First-principles data

Q: What does DFT-PBE give for CaFeCoP₂ [#119] (at the lattice parameters of CaFeCoAs₂)?
A: The average nearest-neighbor distance ⟨dNN⟩ is 2.439 Å and the ⟨d⟩ from the P site to its 4 NNs is 2.245 Å.

Task: estimate the PBE+D3(BJ) result for W₃MoS₈ [#44] (shear strain of +4.5% between the [001] and [010] directions).
Answer: average nearest-neighbor distance ⟨dNN⟩ 2.402 Å, minimum first-shell coordination distance d_min of S 2.397 Å and largest S–ligand distance in the first coordination shell 2.410 Å

Q: What does DFT (r2SCAN) give for NbMoO₄ [#12] ((010) in-plane biaxial strain of +2.4%, no out-of-plane cell relaxation)?
A: The average nearest-neighbor distance ⟨dNN⟩ is 1.989 Å, the minimum first-shell coordination distance d_min of Nb is 1.984 Å and the largest Nb–ligand distance in the first coordination shell is 2.069 Å.

Q: What does DFT-PBE give for Fe2Co3Ni2 [I4mm] (+3.6% uniaxial strain along [110], other dimensions held)?
A: The average nearest-neighbor distance ⟨dNN⟩ is 2.487 Å, the minimum first-shell coordination distance d_min of Co is 2.450 Å and the largest Co–ligand distance in the first coordination shell is 2.615 Å.

Task: estimate the DFT-PBE result for Sn₂Ge₂STe₃ [#8] ((010) in-plane biaxial strain of +2%, no out-of-plane cell relaxation).
Answer: average nearest-neighbor distance ⟨dNN⟩ 2.833 Å, minimum first-shell coordination distance d_min of Sn 2.769 Å and largest Sn–ligand distance in the first coordination shell 3.436 Å

Q: What does DFT-PBEsol give for SrNbO₃ [#221] (at the lattice parameters of SrFeO₃)?
A: The average nearest-neighbor distance ⟨dNN⟩ is 2.055 Å and the ⟨d⟩ from the Nb site to its 6 NNs is 1.898 Å.

Task: estimate the DFT (r2SCAN) result for HfZrSn₂S₈ [#12] (+1% [010] uniaxial strain, lateral dimensions fixed).
Answer: average nearest-neighbor distance ⟨dNN⟩ 2.557 Å, minimum first-shell coordination distance d_min of Zr 2.570 Å and largest Zr–ligand distance in the first coordination shell 2.621 Å

Q: What does DFT-PBEsol give for a free-standing 2D crystal of Bi₃AsSeSTe₄ (at the lattice parameters of Bi₃SbSeSTe₄)?
A: The average nearest-neighbor distance ⟨dNN⟩ is 2.876 Å, the out-of-plane distance between the outermost atoms is 7.251 Å and the ⟨d⟩ from the As site to its 6 NNs is 2.831 Å.